BaCu2SiSe2Te2 [C2] by HSE06 hybrid DFT -> E_form -0.77 eV per atom